Computed values

hybrid DFT (HSE06) gives Y₄Au₃Zn (No. 123) (biaxial ε∥ = -3%, (001) plane) a V/N of 22.5 A^3/atom. MS-PBEl gives Ag4Bi (C2/m) a V/N of 19.6 A^3/atom. DFT (r2SCAN) predicts that BaSrAl₄S₈ (No. 21) (biaxial ε∥ = -1%, (100) plane) has a V/N of 24.3 A^3/atom. GAM predicts that Mg₂Ni₂Si₃ (No. 12) (pressurized to 8 GPa) has a V/N of 12.6 A^3/atom. MACE-MPA-0+D3(BJ) (machine-learned potential) predicts that Cu₂CdSiSe₄ (No. 31) has a V/N of 22.2 A^3/atom. DFT-PBEsol predicts that Na₃CrO₄ (No. 121) has a V/N of 14.7 A^3/atom. HSE12s predicts that YZn₄Ga₂ (No. 65) (pressurized to 5 GPa) has a V/N of 16.6 A^3/atom. r2SCAN+SOC gives Ti3VSiC2 (Cmcm) a V/N of 12.2 A^3/atom.